DFT results

Calculations on a slab model of the (001) surface of potassium chloride (roughly 12 angstroms thick) with HSE06 yield an electron affinity of 0.98 eV.
Calculations on a (010) slab of marcasite-type osmium diphosphide (space group Pnnm) (11.8 Å thin film) with WC yield an electron affinity of 4.85 eV.
Calculations on a (100) slab of GaAlP$_2$ (space group P$\bar{4}$m2) (13.4 Å thin film) with LDA yield an electron affinity of 4.81 eV.
Calculations on the (110) surface of LiSi2N3 (space group Cmc21) (4.6 Å film) with r2SCAN yield an electron affinity of 1.61 eV.
Calculations on a slab model of the (10$\bar{1}$0) surface of Sc$_2$AlN$_3$ (≈8-Å-thick layer, film plane {211} in the underlying cubic frame, outermost Sc exchanged for Lu) with PBE yield an electron affinity of 2.93 eV.
With rev-vdW-DF2, we obtain for a nanosheet of MoSSe (space group Cm) (2-layer slab) (remark: doubtful) an electron affinity of 4.07 eV.
Calculations on a (010) slab of indium(I) iodide (space group Cmcm) (18.7 Å thin film) with r2SCAN+rVV10+SOC yield an electron affinity of 3.23 eV.
Calculations on a (010) slab of Ba$_2$LaNbO$_6$ (space group C2/m) (9.2 Å thin film) with PW91 yield an electron affinity of 3.00 eV.
With r2SCAN, we obtain for the (111) surface of CaCl2 (space group Fm-3m) (15.3 Å film) an electron affinity of 2.10 eV.
Calculations on a (001) slab of zirconium titanate (space group P2/c) (10.2 Å thin film) with PBE+U yield an electron affinity of 3.50 eV.
With PBE+D4, we obtain for a (11$\bar{2}$0) slab of MgZnSe$_2$ (space group P3m1) (6.1 Å thin film) an electron affinity of 3.48 eV.
With HSE06@PBE, we obtain for a (010) slab of orthorhombic barium chloride (9.4 Å thin film) an electron affinity of 1.40 eV.
With PBE, we obtain for a (010) slab of fergusonite lanthanum niobate (space group C2/c) (11.4 Å thin film) an electron affinity of 3.07 eV.
Calculations on a (11$\bar{2}$0) slab of CdHgSeTe (space group R3m) (4.5 Å thin film) with r2SCAN yield an electron affinity of 3.73 eV.
In the lab, SnS2 (P-3m1) shows an electron affinity of 4.16 eV (single crystal, 300 K, slight surface contamination, possible band bending, XPS and IPES). With PBE0@PBE, we obtain for a (110) slab of tin disulfide (space group I$\bar{4}$2d) (8.7 Å thin film) an electron affinity of 4.40 eV.
Calculations on a sheet of GeS with PBE yield an electron affinity of 3.33 eV.